DFT results

According to ωB97X-D3(BJ), the gas-phase insertion ScCp2Cl + SiF2 → Sc(SiClF2)Cp2 (remark: the bond is only partly broken in the product) has a separation in the product of the scandium and chlorine atoms whose bond was cleaved of 2.64 Å, a BO_Mayer(Sc–Cl) of the broken bond in the product of 0.48, a product Sc-Si bond length (bond formed by the reaction) of 2.62 Å, a Mayer bond order of the new Sc-Si bond in the product of 0.77, a product Si-Cl bond length (bond formed by the reaction) of 2.25 Å and a Mayer bond order of the new Si-Cl bond in the product of 0.71.